- SrAuBiSe3 (P21/m), (010) face, t_film = 12.2 Å: DFT-LDA ionization potential (IP) 5.4 eV
- Ga2Al3AsSb4 (Cm), (010) face, t_film = 4.3 Å: r2SCAN+D3(BJ)-ATM ionization potential (IP) 5.3 eV
- LaH2I (P-3m1), 2D sheet, 2-layer slab: rVV10 ionization potential (IP) 6.2 eV
- CdZn4Se4Te (R3m), (11-20) surface, 8.2 Å film: DFT (r2SCAN) ionization potential (IP) 5.7 eV
- VNbO4 (Pbcn), (010) face, t_film = 11.5 Å: DFT (r2SCAN) ionization potential (IP) 4.8 eV
- YTaIr2Sb2 (Pmn21), (110) surface, 12.0 Å film: DFT (r2SCAN) ionization potential (IP) 3.8 eV
- GaAl2PSb2 (Cm), (010) face, t_film = 8.4 Å: DFT (PBEsol) ionization potential (IP) 5.0 eV
- RbCaCl3 (P4/mbm), (101) surface, 8.7 Å film: LAK ionization potential (IP) 7.5 eV